Crystal & Symmetry & Method & Result \\
\hline
Sc$_8$AsP$_3$Te$_4$ & R-3m & r2SCAN & unscreened Drude plasma energy 3.50 eV; minimum unscreened ħω_p over polarizations 2.14 eV; lowest volume plasmon energy E$_p$ 17.18 eV; solar energy absorption of an opaque layer 61 %; light transmittance τ$_v$ of a 10 nm layer 44 %; hyperbolic bandwidth 0.39 eV \\
Sr$_2$ZnGe$_3$ & Fmmm & r2SCAN & unscreened Drude plasma energy 3.61 eV; minimum unscreened ħω_p over polarizations 1.82 eV; lowest volume plasmon energy E$_p$ 12.71 eV; solar energy absorption of an opaque layer 55 %; light transmittance τ$_v$ of a 10 nm layer 34 %; hyperbolic bandwidth 0.00 eV \\
FePd$_2$Ag & R3m & r2SCAN & unscreened Drude plasma energy 6.52 eV; minimum unscreened ħω_p over polarizations 5.56 eV; quasi-static Q$_{LSPR}$ (−ε$_1$/ε$_2$) at 633 nm 0.39; solar energy absorption of an opaque layer 33 %; light transmittance τ$_v$ of a 10 nm layer 27 %; hyperbolic bandwidth 0.00 eV \\
Ca3Mg3In2 & P-62m & r2SCAN & unscreened Drude plasma energy 4.37 eV; minimum unscreened ħω_p over polarizations 3.40 eV; lowest volume plasmon energy E$_p$ 10.80 eV; quasi-static Q$_{LSPR}$ (−ε$_1$/ε$_2$) at 633 nm 1.5; solar energy absorption of an opaque layer 29 %; light transmittance τ$_v$ of a 10 nm layer 44 % \\
CaSn & Cmcm & r2SCAN & unscreened Drude plasma energy 2.91 eV; minimum unscreened ħω_p over polarizations 2.29 eV; lowest volume plasmon energy E$_p$ 0.76 eV; optical transparency window width ΔE above the plasmon 0.00 eV; solar energy absorption of an opaque layer 59 %; light transmittance τ$_v$ of a 10 nm layer 23 % \\
Ca3Ni2Ga4 & C2/m & r2SCAN & unscreened Drude plasma energy 3.69 eV; minimum unscreened ħω_p over polarizations 2.19 eV; lowest volume plasmon energy E$_p$ 13.08 eV; quasi-static Q$_{LSPR}$ (−ε$_1$/ε$_2$) at 633 nm 0.41; solar energy absorption of an opaque layer 40 %; light transmittance τ$_v$ of a 10 nm layer 35 % \\
NbNi$_2$Zn & P4/mmm & r2SCAN & unscreened Drude plasma energy 5.38 eV; minimum unscreened ħω_p over polarizations 4.69 eV; lowest volume plasmon energy E$_p$ 14.55 eV; quasi-static Q$_{LSPR}$ (−ε$_1$/ε$_2$) at 633 nm 0.39; solar energy absorption of an opaque layer 36 %; light transmittance τ$_v$ of a 10 nm layer 26 % \\
CsRb2Ag2Cl7 & I4/mmm & r2SCAN+rVV10 & unscreened Drude plasma energy 2.43 eV; minimum unscreened ħω_p over polarizations 0.23 eV; lowest volume plasmon energy E$_p$ 1.81 eV; optical transparency window width ΔE above the plasmon 3.87 eV; solar energy absorption of an opaque layer 61 %; light transmittance τ$_v$ of a 10 nm layer 92 % \\
NiIrCu$_2$ & P4mm & r2SCAN & unscreened Drude plasma energy 5.17 eV; minimum unscreened ħω_p over polarizations 4.42 eV; quasi-static Q$_{LSPR}$ (−ε$_1$/ε$_2$) at 633 nm 0.68; solar energy absorption of an opaque layer 28 %; light transmittance τ$_v$ of a 10 nm layer 19 %; hyperbolic bandwidth 0.00 eV \\
titanium diphosphide & I4/mcm & r2SCAN & unscreened Drude plasma energy 2.98 eV; minimum unscreened ħω_p over polarizations 2.64 eV; lowest volume plasmon energy E$_p$ 20.89 eV; onset of interband transitions 0.60 eV; solar energy absorption of an opaque layer 52 %; light transmittance τ$_v$ of a 10 nm layer 19 % \\
BaAu$_{11}$Si & C2/m & r2SCAN & unscreened Drude plasma energy 4.20 eV; minimum unscreened ħω_p over polarizations 3.88 eV; quasi-static Q$_{LSPR}$ (−ε$_1$/ε$_2$) at 633 nm 0.76; solar energy absorption of an opaque layer 33 %; light transmittance τ$_v$ of a 10 nm layer 34 %; hyperbolic bandwidth 0.00 eV \\
scandium monotelluride & P6$_3$/mmc & r2SCAN & unscreened Drude plasma energy 2.31 eV; minimum unscreened ħω_p over polarizations 1.72 eV; lowest volume plasmon energy E$_p$ 2.06 eV; optical transparency window width ΔE above the plasmon 0.00 eV; quasi-static Q$_{LSPR}$ (−ε$_1$/ε$_2$) at 633 nm 0.57; solar energy absorption of an opaque layer 50 % \\